Simulation summary

Within HSE06 with spin–orbit coupling, holes in Ba3Bi2O6 (P-1) (remark: The holes are so heavy that they may hop rather than move in bands, which the calculation assumes) is found to have a Seebeck coefficient at 300 K and a carrier concentration of 1e+21 cm⁻³ of 63 μV K⁻¹.

Within r2SCAN with spin–orbit coupling, electron transport in 14H-SiC (P3m1) is found to have a Seebeck coefficient at 300 K and a carrier concentration of 1e+18 cm⁻³ of -482 μV K⁻¹, a Seebeck coefficient at 300 K and a carrier concentration of 1e+19 cm⁻³ of -285 μV K⁻¹, a Seebeck coefficient at 300 K and a carrier concentration of 1e+20 cm⁻³ of -109 μV K⁻¹ and a Seebeck coefficient at 300 K and a carrier concentration of 1e+21 cm⁻³ of -33 μV K⁻¹.

Within HSE06 with spin–orbit coupling, holes in Li8PbO6 (R-3) is found to have a Seebeck coefficient at 300 K and a carrier concentration of 1e+18 cm⁻³ of 789 μV K⁻¹, a Seebeck coefficient at 300 K and a carrier concentration of 1e+19 cm⁻³ of 590 μV K⁻¹, a Seebeck coefficient at 300 K and a carrier concentration of 1e+20 cm⁻³ of 393 μV K⁻¹ and a Seebeck coefficient at 300 K and a carrier concentration of 1e+21 cm⁻³ of 202 μV K⁻¹.

Holes in LuAlO3 (Imma) was studied in HSE06 with spin–orbit coupling, where its Seebeck coefficient at 300 K and a carrier concentration of 1e+18 cm⁻³ equals 589 μV K⁻¹, its Seebeck coefficient at 300 K and a carrier concentration of 1e+19 cm⁻³ equals 392 μV K⁻¹, its Seebeck coefficient at 300 K and a carrier concentration of 1e+20 cm⁻³ equals 209 μV K⁻¹ and its Seebeck coefficient at 300 K and a carrier concentration of 1e+21 cm⁻³ equals 89 μV K⁻¹.